Calculated properties

| Compound | Space group | Functional | Result |
|---|---|---|---|
| Ti4Mg | Immm, #71 | r2SCAN meta-GGA | formation enthalpy 0.1 eV/atom |
| PuZnAcO6 | P312, #149 | r2SCAN meta-GGA | magnetic moment at the Pu site 1.18 μ_B; magnetic moment at the O site -0.07 μ_B |
| La6PTe3S2 | C2/m | r2SCAN+rVV10 | reflectivity at 450 nm 22 %; reflectivity at 550 nm 15 %; reflectivity at 633 nm 14 %; reflectivity at 650 nm 19 % |
| LiBaGaSb2 | I-4m2 | r2SCAN+rVV10 | effective mass of conduction electrons within the a–b plane 0.17 m_e; electron effective mass along c 0.031 m_e |